compound	space group	system	method	remark	result
β-Ga2O3 (010), clean surface	-	reaction GaCl3(CH3CN)2* + 3 H* (on O) → Ga vacancy holding 3 H + GaCl3(CH3CN)2(g) at a top Ga atom (originally bonded to 3 O), 1.37 nm² cell	ωB97M-V//r2SCAN+rVV10	not checked against measurements; a state may be metastable; the surface is metastable, as it has a lower form	desorption energy of the etch product 3.48 eV
the reaction Rh(C2H4)(Cp)* → Rh(C2H4)* + (Cp)* on Rh(100)	-	-	rev-vdW-DF2	this method puts whole depositions too far uphill; a bond is so stretched that an adsorbate may be little more than its pieces; a pose with a barely broken bond is lower	reaction energy (each species adsorbed separately) -0.30 eV
reaction Si2H6* → 2 SiH3* on Si-terminated C54-TiSi2(111) precovered with 15.4 F per nm²	-	1.36 nm² cell	harmonic transition-state theory on RPBE//rev-vdW-DF2	the layer has a lower arrangement that the search missed; the surface itself rearranges; counts from the reactant's rearranged layer; the top may be too high, as its layer is in a higher form than the reactant's; may include a further rebuilding of the surface; only an estimate, as no saddle converged	log10 of the reaction probability per collision from the gas (300 °C, if the layer doesn't block it) -32.6
ZnO	P63mc	wurtzite structure, under a constant hydrostatic pressure of 8 GPa, in shear on (0001) along [1-100], other stresses relaxed, stress and strain counted from the hydrostatic state	r2SCAN	-	volume change (at 1.4% shear strain) 0.0 %; volume change (at 3.5% shear strain) -0.1 %; volume change (at 7% shear strain) -0.3 %; volume change (at 10.5% shear strain) -0.6 %; volume change (at 14% shear strain) -1.0 %; volume change (at 17.5% shear strain) -1.6 %
hydroxylated rutile SnO2(110), with 4.7 terminal OH and 4.7 bridging OH per nm², after replacing 4.7 OH per nm² by Br	-	1.29 nm² cell	r2SCAN+rVV10	sensitive to the slab's thickness	shift of the vacuum level from the unmodified surface (against the potential deep in the slab) 0.64 eV
interstitial H near the interface of SiO2 on Si0.75Ge0.25(110) strained to Si	-	1.3 Å into the amorphous SiO2 from interface 1, bonded to 1 O at charge +1, bonded to 1 Si at charge -1	TASK	one site in one model; shallow levels aren't counted; its rebonding leaves an atom further out short of a bond	stable charge with the Fermi level at the VBM of Si0.75Ge0.25 0.00 e; stable charge with the Fermi level at the CBM of Si0.75Ge0.25 -1 e
gas-phase protolysis Pt(CH3)(cod)(OH) + H2O → Pt(cod)(OH)2 + CH4	-	cod: 1,5-cyclooctadiene	ωB97M-V//ωB97X-D3(BJ)	-	Eckart tunneling factor at the highest transition state (100 °C) 5.8; Eckart tunneling factor at the highest transition state (200 °C) 2.6; Eckart tunneling factor at the highest transition state (300 °C) 1.8; Eckart tunneling factor at the highest transition state (400 °C) 1.5
a-Al2O3/a-SiO2 interface with a nearby oxygen vacancy	-	5.2 Å into the amorphous Al2O3 from interface 1	TASK	one site in one model; a nearby site is lower; a lower state of another sort isn't counted; includes a wider rearrangement of the stack; a lower structure may be missing; the same calculation in HSE06 missed its lab check	transition level above valence band of amorphous Al2O3 (+2/0) 3.88 eV